Simulation summary

At the PET-OMat-S (machine-learned potential) level, a gallium atom occupying a silver lattice site in monoclinic Ag2CO3 (1/12 substitution) shows a substitutional energy of -1.05 eV.
At the optPBE-vdW level, Ni4Pt4PdCo4 [#87] (remark: doubtful: it includes the strain energy of another functional's geometry) shows an enthalpy of formation of -0.02 eV atom⁻¹.
According to r2SCAN+rVV10, MnCs2F2Cl4 [#139] has a me* of 1.47 mₑ.
According to PET-OMat-S (machine-learned potential), neutral indium on the copper site in InCuCl4 [#82] (30-atom cell, μi = μi(pure element)) (remark: doubtful: it relaxed to a cell whose proportions differ from the given one's by over 8%) has an energy of formation of -0.45 eV.
According to HSEsol, the (10-10) surface plane of Pd6Sb2P [#189] (6.0 Å thick) (remark: doubtful: the k-mesh, or the interpolation on it, may be too coarse) has a work function φ of 4.65 eV.
According to LDA, GaAl3PAs3 [Amm2] has a calculated largest eigenvalue gap in the neighborhood of the Fermi level of 1.083 eV and a calculated highest occupied to lowest unoccupied eigenvalue gap of 1.083 eV.
According to EAM (force field), Pt3CoPd4Fe [#8] has a bulk modulus of 239 GPa.
According to r2SCAN, Zr2Co2Cu [P4/mbm] has a DOS within ~0.2 eV of EF of 0.972 states/eV per atom.
According to LDA, the (010) surface plane of PtSeTe [#11] (9.8 Å thick) has a work function φ of 5.20 eV.
According to r2SCAN, the (110) surface of Ti2TaRh3 [P4/mmm] (8.2 Å film) has a DOS within ~0.2 eV of EF of 0.889 states/eV per atom.
According to HSE06, the (100) surface plane of Pd4RhFe4 [#139] (7.9 Å thick) has a DOS within ~0.2 eV of EF of 0.318 states/eV per atom, a spin polarisation near the Fermi level of -19.64 % and a largest atomic spin magnetic moment of 3.574 Bohr magnetons.
According to HSE06, a platinum atom occupying an aluminum lattice site (next to 2 Co and 6 Ru) in Al3CoRu2 [#69] (1/12 substitution) has a DOS within ~0.4 eV of EF of 0.277 states/eV per atom.